| Crystal | System | Functional | Remark | Result |
|---|---|---|---|---|
| interstitial H near the interfaces of the ZrO₂/SiO₂/Si(001) structure | 0.3 Å into the amorphous SiO2 from interface 4, the lower (001) face of Si against SiO2, bonded to 1 O at charge +1, bonded to 1 Si at charge -1 | HSE06 | one site in one model; its depth differs with its charge | total spin magnetisation in charge state -1 0.00 μ_B; closest-neighbor bond length of the H atom, to Si, charge state -1 1.451 angstrom; intrinsic atomic orbital (IAO) partial charge of H in charge state -1 -0.16 e |
| bare, unpassivated (110) GaAs | surface As atom (bonded to 3 Ga, and to Ti of the adsorbate; 0.4 Å below the adsorbate-free surface's top heavy atom) beside intact adsorbed TiCl4, coverage 0.74 per nm² | PBEsol ΔSCF on r²SCAN+rVV10 geometries | its lab check passed, but had no case like this; its calibration, in a metal, may not carry over | As 3d5/2 BE (vs. E_vac of the adsorbate-free surface, one-point calibration to experiment) 45.89 eV |
| a 3-atom Zn cluster on monolayer MoTe2 | lowest form found, unreacted with the surface | rev-vdW-DF2 | the same calculation in r2SCAN+rVV10 missed its lab check | island binding energy per atom with respect to well-separated adatoms (> 0 if bound) 0.14 eV; dissociation energy for loss of one atom as an isolated adatom 0.32 eV; formation energy per atom with respect to bulk metal 0.81 eV; cohesive energy per atom of the adsorbed cluster, including its bonding to the surface, vs. free atoms (positive = bound) 0.30 eV |
| 4H-SiC | carbon vacancy paired with a fluorine-for-carbon substitution, on the quasi-cubic site of C and the quasi-cubic site of C, net spin 1 μB at charge 0 and 0 μB at charge -1 | r2SCAN | the carrier changes its orbital on the way; one vibration describes it poorly; from an extrapolated curve; such barriers missed their lab check, and real ones can be far lower | classical barrier to hole trapping by the defect in charge state -1, from configuration-coordinate curves 0.28 eV |